Computed values

A pair made of a C interstitial and In at a substitutional site in Si (charge 0, spin 1/2, about Cs symmetry, nucleus: Si with 1 C at 1.81 Å and 3 Si at 2.33 to 2.39 Å, 1.81 Å from the atom with the most spin) was studied in HSE06 (remark: sensitive to the k-mesh; rough, as it's sensitive to the k-mesh; the isotropic part lacks core polarization), where its isotropic hyperfine constant a(²⁹Si) equals 29.2 MHz and its anisotropic part b of the silicon-29 hyperfine interaction (where A∥ = a + 2b) equals 1.07 MHz. Within r2SCAN on HSE06 geometries, O at the C position in 4H-SiC [P63mc] (4H polytype, charge +1, spin 1/2, on the hexagonal site of C, about Cs symmetry, nucleus: Si with 4 C at 1.88 to 1.89 Å, 3.09 Å from the atom with the most spin, mean of 2 alike) (remark: the isotropic part lacks core polarization) is found to have an isotropic hyperfine constant a(²⁹Si) of -33.0 MHz and an anisotropic part b of the silicon-29 hyperfine interaction (where A∥ = a + 2b) of -1.25 MHz. Within HSE06, a pair made of a H interstitial and N at the O position in α-quartz SiO2 [P3221] (charge +1, spin 1/2, about C1 symmetry, nucleus: Si with 3 O at 1.58 to 1.59 Å and 1 N at 1.80 Å, 1.8 Å from the atom with the most spin, mean of 2 alike) (remark: the isotropic part lacks core polarization) is found to have an isotropic hyperfine constant a(²⁹Si) of 30.2 MHz and an anisotropic part b of the silicon-29 hyperfine interaction (where A∥ = a + 2b) of 0.35 MHz. Within r2SCAN on HSE06 geometries, a Ti interstitial in β-Si3N4 [P63/m] (charge 0, spin 1, about Ci symmetry, nucleus: Si with 4 N at 1.73 to 1.74 Å, 3.47 Å from the atom with the most spin, mean of 2 alike, the lower in isotropic coupling's size of 2 such) (remark: this charge is never the stable one; the isotropic part lacks core polarization) is found to have an isotropic hyperfine constant a(²⁹Si) of -1.71 MHz and an anisotropic part b of the silicon-29 hyperfine interaction (where A∥ = a + 2b) of 0.60 MHz.